First-principles data

At the r²SCAN+rVV10 level, Ti3O5 (C2/m) shows a ΔEf of -3.3 eV atom⁻¹. Measurements on Ti3O5 (α) find a formation enthalpy of -2459.1 kJ/mol (single crystal, 298.15 K). According to r²SCAN+rVV10, Sr2H2IBr (P4/nmm) has a ΔEf of -1.5 eV atom⁻¹. According to r2SCAN, Na₂LiTaS₄ (I4̄2m, no. 121) has a ΔEf of -1.3 eV atom⁻¹. According to HSE06, CuZnPS₄ (I4̄, no. 82) has a ΔEf of -0.5 eV atom⁻¹. At the r²SCAN+rVV10 level, SrPtSb (I4₁md, no. 109) shows a ΔEf of -1.1 eV atom⁻¹. According to PBEsol, Ca₄ZrPt₂Ag₂ (I4/mmm, no. 139) has a ΔEf of -0.5 eV atom⁻¹. At the r2SCAN level, Sr2GaSn (Amm2) shows a ΔEf of -0.7 eV atom⁻¹. According to HSE06, RbZn₄As₃ (P4/mmm, no. 123) has a ΔEf of -0.4 eV atom⁻¹.